clean W(110), surface W atom (bonded to 10 W, and to 2 C and N of the adsorbate; level with the adsorbate-free surface's top heavy atom) beside intact adsorbed imidazole, at a coverage of 0.88/nm² by r2SCAN+rVV10 -> shortest bond length W-W 2.67 Å, longest bond length W-W 3.37 Å, shortest bond length W-C (to the adsorbate) 2.15 Å, longest bond length W-C (to the adsorbate) 2.26 Å, bond length W-N (to the adsorbate) 2.27 Å